Computed values

HSE06, on the structure from r2SCAN+rVV10 gives Mg4MnS5 in I-4 an electronic permittivity of 3.94. HSE06, on the structure from r2SCAN predicts that Zn3MnS4 in I-42m has an electronic permittivity of 5.10. r2SCANh gives SrCa3Hf4O12 in Pm an electronic permittivity of 3.91, a lowest optical vibration at Γ of 89 cm⁻¹ and a highest vibration at Γ, with the longitudinal shift of 809 cm⁻¹. r2SCANh gives Zn2Al2S5 in P21 an electronic permittivity of 4.67, a lowest optical vibration at Γ of 78 cm⁻¹ and a highest vibration at Γ, with the longitudinal shift of 518 cm⁻¹. HSE06, on the structure from r2SCAN+U predicts that double perovskite barium manganese tungstate has an electronic permittivity of 4.37. HSE06 gives CuTaO3 in C2/m an electronic permittivity of 4.14, a lowest optical vibration at Γ of 47 cm⁻¹ and a highest vibration at Γ, with the longitudinal shift of 974 cm⁻¹. HSE06 predicts that SrZn2O3 in Immm has an electronic permittivity of 3.87, a lowest optical vibration at Γ of 94 cm⁻¹ and a highest vibration at Γ, with the longitudinal shift of 655 cm⁻¹. r2SCAN gives sinoite (disilicon dinitride oxide) an electronic permittivity of 3.19, a lowest optical vibration at Γ of 185 cm⁻¹ and a highest vibration at Γ, with the longitudinal shift of 1228 cm⁻¹. HSE06, on the structure from r2SCAN+U gives ZnNi9O10 in P-1 an electronic permittivity of 5.02. PBE0 predicts that yttrium hafnate pyrochlore has an electronic permittivity of 3.95, a lowest optical vibration at Γ of 39 cm⁻¹ and a highest vibration at Γ, with the longitudinal shift of 807 cm⁻¹. r2SCAN0 gives ordered Sr0.25Ca0.75O in Pm-3m an electronic permittivity of 3.22, a lowest optical vibration at Γ of 157 cm⁻¹ and a highest vibration at Γ, with the longitudinal shift of 566 cm⁻¹. r2SCANh gives Bi2WO6 (bismuth tungsten oxide) in Pca2_1 an electronic permittivity of 5.37, a lowest optical vibration at Γ of 36 cm⁻¹ and a highest vibration at Γ, with the longitudinal shift of 1007 cm⁻¹. r2SCAN predicts that MgAl2SiN4 in I-42m has an electronic permittivity of 4.22, a lowest optical vibration at Γ of 338 cm⁻¹ and a highest vibration at Γ, with the longitudinal shift of 967 cm⁻¹. r2SCANh gives Tb3AuO6 in P-1 an electronic permittivity of 4.44, a lowest optical vibration at Γ of 77 cm⁻¹ and a highest vibration at Γ, with the longitudinal shift of 697 cm⁻¹. r2SCAN predicts that Sr3GeO5 in I4cm has an electronic permittivity of 3.41, a lowest optical vibration at Γ of 18 cm⁻¹, a highest vibration at Γ, with the longitudinal shift of 825 cm⁻¹ and a mean frequency of the polar vibrations of 108 cm⁻¹. HSE06, on the structure from r2SCAN+U gives LiNi2H3P4O14 in Cc an electronic permittivity of 2.57. r2SCAN predicts that Li4SnSe4 in Pnma has an electronic permittivity of 4.85. r2SCAN gives ZnTiN2 (zinc titanium nitride) in Pna2_1 an electronic permittivity of 7.24, a lowest optical vibration at Γ of 125 cm⁻¹, a highest vibration at Γ, with the longitudinal shift of 822 cm⁻¹ and a mean frequency of the polar vibrations of 404 cm⁻¹. r2SCAN gives defect chalcopyrite CdGa2S4 in I-4 an electronic permittivity of 5.36, a lowest optical vibration at Γ of 83 cm⁻¹, a highest vibration at Γ, with the longitudinal shift of 389 cm⁻¹ and a mean frequency of the polar vibrations of 162 cm⁻¹. In the lab, it shows an electronic permittivity of 6.2 (along c, 300 K). HSE06, on the structure from r2SCAN+U gives trirutile-type nickel tantalate an electronic permittivity of 4.81. HSE06 gives SrMoO4 (strontium molybdate(VI)) in C2/m an electronic permittivity of 2.66, a lowest optical vibration at Γ of 9 cm⁻¹ and a highest vibration at Γ, with the longitudinal shift of 1004 cm⁻¹. r2SCAN gives Cs3SbS3 in P213 an electronic permittivity of 3.58. r2SCAN gives Li2CdGeO4 in Pmn2_1 an electronic permittivity of 3.29, a lowest optical vibration at Γ of 72 cm⁻¹, a highest vibration at Γ, with the longitudinal shift of 802 cm⁻¹ and a mean frequency of the polar vibrations of 256 cm⁻¹. HSE06, on the structure from r2SCAN+U gives TbCrO4 in I41/amd an electronic permittivity of 4.07. HSE06 predicts that BiInO3 in Pna21 has an electronic permittivity of 5.05, a lowest optical vibration at Γ of 35 cm⁻¹ and a highest vibration at Γ, with the longitudinal shift of 607 cm⁻¹. LDA predicts that BaV2O6 (barium metavanadate) in C222 has an electronic permittivity of 4.02, a lowest optical vibration at Γ of -31 cm⁻¹ and a highest vibration at Γ, with the longitudinal shift of 1046 cm⁻¹. HSE06, on the structure from r2SCAN+rVV10 gives K2TlGdI6 in C2 an electronic permittivity of 3.44. r2SCAN predicts that Na2CaP4O12 in P4/nbm has an electronic permittivity of 2.50, a lowest optical vibration at Γ of 50 cm⁻¹ and a highest vibration at Γ, with the longitudinal shift of 1354 cm⁻¹. r2SCAN0 gives pyrite-type magnesium ditelluride an electronic permittivity of 7.39, a lowest optical vibration at Γ of 65 cm⁻¹ and a highest vibration at Γ, with the longitudinal shift of 257 cm⁻¹. HSE06, on the structure from r2SCAN+U gives CuHgMn2O6 in P-1 an electronic permittivity of 6.82. HSE06, on the structure from r2SCAN+U predicts that CuGeO3 (copper metagermanate) in P2_1/c has an electronic permittivity of 4.10. Experimentally, CuGeO3 (Pmma) has an electronic permittivity of 3 (along y). r2SCANh predicts that Ti3GeO8 in Amm2 has an electronic permittivity of 5.61, a lowest optical vibration at Γ of 109 cm⁻¹ and a highest vibration at Γ, with the longitudinal shift of 855 cm⁻¹.